Simulation summary

PBEsol gives ZrSb in P213 a ΔHf of -0.80 eV per atom. WC gives CrTiHf₄ in Amm2, orthorhombic (remark: doubtful: it includes the strain energy of another functional's geometry) a ΔHf of 0.12 eV per atom. rev-vdW-DF2 predicts that LaH₂Br in R3̄m, rhombohedral has a ΔHf of -1.24 eV per atom. PBEsol predicts that Ru₈Mo in I4/mmm, tetragonal has a ΔHf of 0.09 eV per atom.